Computed values

According to r2SCAN meta-GGA, MnCo$_8$ intermetallic (space group #139) has a permittivity at 633 nm (ε1) of -8.9 and a permittivity at 633 nm (ε2) of 24.
At the r2SCAN meta-GGA level, Sc2Nb2C3 (space group C2/m) shows a permittivity at 633 nm (ε1) of 3.3 and a permittivity at 633 nm (ε2) of 11.
According to r2SCAN meta-GGA, CaIr$_2$GaAs (calcium iridium gallium arsenide) (space group #129) has a permittivity at 633 nm (ε1) of 0.32 and a permittivity at 633 nm (ε2) of 15.
At the r2SCAN meta-GGA level, LaMg$_8$Zn$_4$ intermetallic (space group #139) shows a permittivity at 633 nm (ε1) of -24 and a permittivity at 633 nm (ε2) of 25.
According to r2SCAN meta-GGA, Tb3Ni7B2 (space group P63/mmc) has a permittivity at 633 nm (ε1) of -4.3 and a permittivity at 633 nm (ε2) of 22.
According to r2SCAN meta-GGA, IrPtGa2 (space group P4/mmm) has a permittivity at 633 nm (ε1) of -0.96 and a permittivity at 633 nm (ε2) of 12.
At the r2SCAN meta-GGA level, SmNiGa$_4$ intermetallic (space group #63) shows a permittivity at 633 nm (ε1) of -3.4 and a permittivity at 633 nm (ε2) of 27.
According to r2SCAN+rVV10, ZrNbTe4 (space group C2/m) has a permittivity at 633 nm (ε1) of 3.5 and a permittivity at 633 nm (ε2) of 7.2.
According to r2SCAN meta-GGA, C15 LuFe$_2$ has a permittivity at 633 nm (ε1) of -2.0 and a permittivity at 633 nm (ε2) of 28.
At the r2SCAN meta-GGA level, CoNiIr2 (space group C2/m) shows a permittivity at 633 nm (ε1) of -16 and a permittivity at 633 nm (ε2) of 27.
According to r2SCAN meta-GGA, Y$_3$Mg$_3$Rh$_2$Ga intermetallic (space group #189) has a permittivity at 633 nm (ε1) of -4.4 and a permittivity at 633 nm (ε2) of 21.
At the r2SCAN+rVV10 level, NH$_4$Te$_2$·NH$_3$ (space group #1) shows a permittivity at 633 nm (ε1) of 5.0 and a permittivity at 633 nm (ε2) of 1.4.
At the r2SCAN meta-GGA level, Mg$_5$Au$_4$Ga$_4$ intermetallic (space group #87) shows a permittivity at 633 nm (ε1) of -26 and a permittivity at 633 nm (ε2) of 23.
At the r2SCAN meta-GGA level, TiV3 (space group Fm-3m) shows a permittivity at 633 nm (ε1) of 2.0 and a permittivity at 633 nm (ε2) of 19.
At the r2SCAN meta-GGA level, Y5Al3C4 (space group P4/mbm) shows a permittivity at 633 nm (ε1) of 10 and a permittivity at 633 nm (ε2) of 14.
According to r2SCAN meta-GGA, CaAgO$_2$ (calcium silver oxide) (space group #51) has a permittivity at 633 nm (ε1) of 2.2 and a permittivity at 633 nm (ε2) of 9.8.
According to r2SCAN+rVV10, Cs$_2$Au$_3$Sb$_4$ (cesium gold antimonide) (space group #69) has a permittivity at 633 nm (ε1) of 12 and a permittivity at 633 nm (ε2) of 11.
According to r2SCAN meta-GGA, MnPt$_3$ intermetallic (space group #194) has a permittivity at 633 nm (ε1) of -6.3 and a permittivity at 633 nm (ε2) of 19.
According to r2SCAN meta-GGA, V$_3$WFe$_2$ intermetallic (space group #123) has a permittivity at 633 nm (ε1) of 2.3 and a permittivity at 633 nm (ε2) of 27.
According to r2SCAN meta-GGA, La$_4$Pd$_5$Cu$_2$ intermetallic (space group #10) has a permittivity at 633 nm (ε1) of 2.3 and a permittivity at 633 nm (ε2) of 14.
At the r2SCAN meta-GGA level, Ni$_7$SiAs$_2$P$_2$ (space group #139) shows a permittivity at 633 nm (ε1) of -9.9 and a permittivity at 633 nm (ε2) of 24.
According to r2SCAN meta-GGA, MgRu$_2$B$_2$ (magnesium ruthenium boride) (space group #127) has a permittivity at 633 nm (ε1) of 1.1 and a permittivity at 633 nm (ε2) of 19.
At the r2SCAN meta-GGA level, Mg$_3$PdIn$_3$Ge$_2$ (magnesium palladium indium germanide) (space group #189) shows a permittivity at 633 nm (ε1) of -6.2 and a permittivity at 633 nm (ε2) of 36.
At the r2SCAN meta-GGA level, TiTaB$_3$ (titanium tantalum boride) (space group #63) shows a permittivity at 633 nm (ε1) of 1.6 and a permittivity at 633 nm (ε2) of 21.
At the r2SCAN meta-GGA level, Fe$_4$Rh$_2$GaSi (iron rhodium gallium silicide) (space group #115) shows a permittivity at 633 nm (ε1) of -6.1 and a permittivity at 633 nm (ε2) of 27.
According to r2SCAN meta-GGA, Hf$_2$RhPd intermetallic (space group #12) has a permittivity at 633 nm (ε1) of 1.7 and a permittivity at 633 nm (ε2) of 19.
According to r2SCAN meta-GGA, body-centered tetragonal Sn (space group #139) has a permittivity at 633 nm (ε1) of -41 and a permittivity at 633 nm (ε2) of 19.
At the r2SCAN meta-GGA level, CaYAg$_2$ intermetallic (space group #123) shows a permittivity at 633 nm (ε1) of -3.0 and a permittivity at 633 nm (ε2) of 4.7.
According to r2SCAN meta-GGA, ScPtCu$_2$ intermetallic (space group #139) has a permittivity at 633 nm (ε1) of 13 and a permittivity at 633 nm (ε2) of 15.
At the r2SCAN meta-GGA level, tetragonal NbVPt₆ (space group P4/mmm) shows a permittivity at 633 nm (ε1) of 12 and a permittivity at 633 nm (ε2) of 39.
At the r2SCAN meta-GGA level, Nb$_{10}$Ge$_6$N (space group #162) shows a permittivity at 633 nm (ε1) of -1.8 and a permittivity at 633 nm (ε2) of 25.
According to r2SCAN meta-GGA, Sr$_2$Au$_2$Al intermetallic (space group #12) has a permittivity at 633 nm (ε1) of -8.8 and a permittivity at 633 nm (ε2) of 13.